Calculated properties

| formula | space group | system | functional | remark | result |
|---|---|---|---|---|---|
| Ru | P6_3/mmc, #194 | Mg_Ru + O_i defect complex, 96-site supercell, 3.91 Å apart, sharing 1 host neighbour, O beside 4 Ru | RPBE on rescaled r2SCAN geometries | not checked against measurements; may not be converged with the k-mesh | binding energy E_b (positive values indicate an attractive interaction) 0.016 eV |
| shorted capacitor of polar (Pca21) Hf0.5Zr0.5O2 (001) on Ti-ended TiN(111) and under Pd(111) | - | 8 cation planes thick, ordered alloy, rock-salt TiN and fcc Pd strained to fit the film, abrupt single-domain model, polarization counted from cubic fluorite, at the top electrode | PBEsol on r2SCAN+rVV10 geometries | the same calculation in r2SCAN+rVV10 missed its lab check; the top electrode is strained by up to 5.4%; includes any change in the interface's bonding | Φ_n(P away from electrode) − Φ_n(P toward electrode) -1.21 eV |
| orthorhombic PbZrO3 | - | Ge substituting for Pb (Ge(Pb)), on the 4g site with 4 O neighbours at a mean 2.50 Å | r2SCAN with HSE06 band edges | - | max. stable charge state q 2 e |
| O vacancy with added H near the amorphous Al2O3/amorphous SiO2 interface | - | 2.6 Å into the amorphous Al2O3 from interface 1 | TASK | one site in one model; one charge is only metastable; the glass itself may hold the carrier; the passivant doesn't stay bonded at the defect; the same calculation in HSE06 missed its lab check | (+2/+1) charge transition level above the VBM of amorphous Al2O3 -0.06 eV |
| amorphous InGaZnO4 with 6.9 OH per nm² | - | band of the symmetric C-H stretch of CH3 bonded to Si (the lower in wavenumber of 2 such; one mode per cell) at the reacting site after the step O-H* + O-SiMe2(NMe2)* → (O)2SiMe2* + HNMe2 (earlier: SiMe2(NMe2)2 binds at O-H and loses NMe2 as HNMe2), 1.2 nm² cell | rev-vdW-DF2 | not checked against measurements; one small patch, and a learned potential made the glass; the product may have lower forms | surface-normal component of the infrared intensity per cell 1.2 km/mol |
| clean NiO(100) surface | - | top Ni atom (originally bonded to 5 O) carrying 2 Cl and 2 NH3 (the surface has 2 H on its O atoms), 1.38 nm² cell | r2SCAN+rVV10 | - | atomic charge of Ni from Bader analysis 1.13 e; sum of the Bader charges of the ligands -1.17 e; outward relaxation of the Ni atom 2.10 Å; minimum Ni-surface bond length 1.99 Å; number of bonds still linking the Ni atom to the surface 1 |
| amorphous In-Zn-O with In:Zn = 1:5 | - | O atom (bonded to 4 Zn; 3.07 Å from the defect) at interstitial H (charge -1; as a hydroxyl; nearest metals Zn at 2.4 Å, Zn at 2.5 Å, Zn at 2.7 Å, Zn at 2.8 Å and In at 2.8 Å) | DFT (r2SCAN) | not checked against measurements; a learned potential made the glass; it may ionize in a larger cell; metals trap two of the electrons, and in HSE06 such forms are almost never as stable as charge +1; includes a lasting rearrangement of the glass; without the cell's charged background, about 0.2 eV higher per unit of positive charge; with the core hole its sign may differ | initial-state oxygen 1s core-electron binding energy minus its mean value in the film without defects -0.02 eV; initial-state O 1s core-level shift (CLS) from the same atom's binding energy in the pristine structure -0.38 eV |
| pristine AlN(10-10) | - | ordered monolayer of the sulfonic acid C12H26O3S (R-SO3H → RSO3* + H*, R = dodecyl, H* on a surface anion), 2.59 molecules per nm², 2 per cell | rev-vdW-DF2 | - | number of gauche defects in the chains 0 per cell; average number of molecule–surface bonds 2 per molecule; mean d(O_mol–Al_surf) 1.87 Å |